Simulation summary

the gas-phase dissociative ionization e⁻ + ZrEt4 → ZrEt3 + C2H5⁺ + 2 e⁻ was studied in r2SCAN-D4//ωB97X-D3(BJ) (remark: not checked against measurements), where its thermochemical threshold E_th(0 K) equals 10.99 eV.
an In dangling bond (backed by two As and two O) near the interface of Al2O3 on In-terminated InAs(001) (1.0 Å into the InAs from interface 1, the upper cation-terminated (001) face of InAs against Al2O3, total charge 0, reaction: In• + H2 → In-H + H) was studied in HISS + transition-state theory with a kT/h prefactor (remark: one path at one site in one model; the released atom ends up bonded, not free; may include a change elsewhere in the stack; a carrier stays in the bands, so the reacting atoms have another charge; not checked against measurements), where its decadic logarithm of the forward rate constant in 1/s, corrected for zero-point energy, at 125 °C equals -7.0, its decadic logarithm of the forward rate constant in 1/s, corrected for zero-point energy, at 400 °C equals 1.3, its log10(k_rev/s⁻¹) with zero-point energy correction at 125 °C equals 1.8 and its log10(k_rev/s⁻¹) with zero-point energy correction at 400 °C equals 6.5.
Si–Si bond oxidation in Si(SiH3)2(OH)-SiH3 (Si cluster model) by aqueous HO2⁻ (3 extra explicit H2O, [etchant] = 1 M, multistep oxidation pathway) was studied in LC-ωPBE-D3(BJ)/SMD//B3LYP-D4 (remark: this method missed its lab check), where its ΔG_RC relative to isolated reactants (T = 25 °C) equals -14.4 kJ/mol, its ΔG of TS1 for Si-O bond formation at 25 °C with respect to the separate reactants equals 23.8 kJ/mol, its free energy of the adduct intermediate relative to the isolated reactants at 25 °C equals 16.7 kJ/mol, its Gibbs energy at 25 °C of the second activated complex (formation of Si–O, scission of Si–Si and O–O, transfer of hydrogen) taking the separated reactants as zero equals 38.8 kJ/mol and its Gibbs energy ΔG of the post-reactive complex relative to the reactants at infinite separation (25 °C) equals -520.2 kJ/mol.
Within HSE06-D3(BJ)//r2SCAN+rVV10, the reaction RuO4 → RuO4* (in which the surface's Si-N bond parts) at a full inhibitor layer of HCOOH (bound by HCOOH + NH2* → CHO2* + NH3; 4.3 per nm²) on amorphous Si3N4 with 4.3 NH2 and 4.3 NH per nm² (1.16 nm² cell) (remark: not checked against measurements; from a constrained structure, not a true saddle; its edge-sharing tetrahedra may be unusually reactive; one patch of a glass that a learned potential made; other bonds change too; the slab has a lower form) is found to have a transition-state level, with the zero of energy at the separated reactants of 1.77 eV, an activation barrier relative to the adsorbed state of 2.28 eV and a change in transition-state energy on inhibition, inhibited minus uninhibited, most favourable site on each surface of 1.21 eV.
An ordered monolayer of the phosphonic acid C6H2F5O3P (R-PO(OH)2 → RPO3H* + ½ H2, R = pentafluorophenyl) on bare (111)-oriented copper surface (surface density 3.04 molecules per nm², 1 in each cell) was studied in optB88-vdW on rev-vdW-DF2 geometries (remark: not checked against measurements; noisy by about 0.05 eV), where its work function of the bare surface equals 5.07 eV.
an isolated system of one neutral nitrogen atom and one neutral vanadium atom (lowest-lying state found, measured from the free-atom dissociation limit) was studied in scalar-relativistic PBE0 (remark: not checked against measurements), where its interatomic potential energy U(r) at r = 0.8 Å equals 58.62 eV, its interatomic potential energy U(r) at r = 0.9 Å equals 30.31 eV, its interatomic potential energy U(r) at r = 1 Å equals 14.69 eV, its interatomic potential energy U(r) at r = 1.1 Å equals 5.720 eV, its interatomic potential energy U(r) at r = 1.2 Å equals 0.469 eV and its interatomic potential energy U(r) at r = 1.3 Å equals -2.492 eV.
Within transition-state theory on r2SCAN+rVV10, the reaction Mo(PhEt)2 → C16H19Mo* + H* (by C-H scission; Mo(PhEt)2 = bis(ethylbenzene)molybdenum) at a full inhibitor layer of butanethiol (bound by BuSH → C4H9* + S* + ½ H2; 2.7 per nm²), less one molecule per cell, on bare W(110) (1.48 nm² cell, gas at 10 Pa) (remark: not checked against measurements; a structure isn't fully relaxed; with estimated vibrations) is found to have a log10 of the reactive sticking probability at 250 °C of 0.0.
the gas-phase reaction GaH3(thf) → GaH3 + THF (thf: tetrahydrofuran) was studied in ωB97M-V//PBE0-D3(BJ) (remark: this method missed its lab check), where its bond dissociation enthalpy at 298 K equals 68.6 kJ/mol, its G(products) − G(reactants) at 298 K and 1 bar equals 30 kJ/mol, its G(products) − G(reactants) at 500 K and 1 bar equals 2 kJ/mol and its G(products) − G(reactants) at 700 K and 1 bar equals -24 kJ/mol.
Within RPBE//rev-vdW-DF2, *TiNCl2 → *TiNCl + *Cl on the N/Ti-terminated TiN(100) facet is found to have an activation energy (E_a) relative to the adsorbed reactant state of 1.44 eV.
a free-standing (100) film of 8 cation layers cut from tetragonal (P42/nmc) Hf0.5Zr0.5O2 (indexed on a 3.6 × 3.6 × 5.2 Å cell, Hf and Zr in alternate planes, with 2 × (O replaced by 2 F) on each face per 37 Å² cell) was studied in one-shot HSE06 on r2SCAN+rVV10 orbitals and geometries (remark: not checked against measurements; it may have no barrier to the lower form; only metastable), where its surface formation energy (mean of both faces, relative to the crystal and free HF and H2O at 0 K) equals -0.46 J/m^2 and its energy measured from bulk monoclinic (P21/c) and reservoirs of free HF and H2O at 0 K equals -8.7 meV per cation.
Within PBEsol ΔSCF on r2SCAN+rVV10 geometries, a surface Si atom (bonded to 2 Si and 4 Ti, and to As of the adsorbate; 0.1 Å above the adsorbate-free surface's top heavy atom) beside reacted AsH3 (split into AsH2 (on Si and Ti) and H (on Si and Ti)) on bare C54-phase TiSi2(001) (coverage = 0.64/nm2) (remark: its lab check passed, but had no case like this; the thin slab distorts; the surface is metastable, as it has a lower form; other products may be lower) is found to have a Si 2p3/2 binding energy (referenced to the Fermi level, calibrated to one measured line) of 99.60 eV and a binding energy offset of the silicon 2p3/2 photoemission peak from the substrate's own peak of 0.44 eV.
Mg at the Σ3 (111)[1-10] symmetric tilt grain boundary in bcc Mo (1.45 solutes per nm² of boundary) was studied in RPBE (remark: the same calculation in r2SCAN missed its lab check), where its segregation energy at the most stable site, relative to the most stable site in bulk Mo (negative = bound) equals -0.57 eV.